Simulation summary

HSE06 predicts that Cs<sub>3</sub>Rb<sub>2</sub>CuBi<sub>2</sub> (No. 166) has a stiffness matrix element C44 of 3.46 GPa, a Voigt-Reuss-Hill Poisson ratio ν<sub>VRH</sub> of 0.300, a longitudinal sound speed in the polycrystalline material of 2.047 km/s, a transverse elastic wave velocity in the polycrystal of 1.094 km/s and a θ<sub>D</sub> from the mean sound velocity of 102.3 K.
PET-OMAD-S (machine-learned potential) gives CuSnSb<sub>2</sub> (No. 122) a stiffness matrix element C44 of 8.52 GPa and a Voigt-Reuss-Hill Poisson ratio ν<sub>VRH</sub> of 0.447.
PBEsol gives MgBeGe2P4 (I-4) a stiffness matrix element C44 of 54.89 GPa, a Voigt-Reuss-Hill Poisson ratio ν<sub>VRH</sub> of 0.269, a longitudinal sound speed in the polycrystalline material of 6.475 km/s, a transverse elastic wave velocity in the polycrystal of 3.640 km/s and a θ<sub>D</sub> from the mean sound velocity of 447.8 K.
MACE-MPA-0 (machine-learned potential) predicts that ordered HfSb<sub>0.25</sub>As<sub>0.5</sub>P<sub>0.25</sub> (No. 187) has a stiffness matrix element C44 of 109.7 GPa, a Voigt-Reuss-Hill Poisson ratio ν<sub>VRH</sub> of 0.283, a longitudinal sound speed in the polycrystalline material of 4.425 km/s, a transverse elastic wave velocity in the polycrystal of 2.432 km/s and a θ<sub>D</sub> from the mean sound velocity of 295.9 K.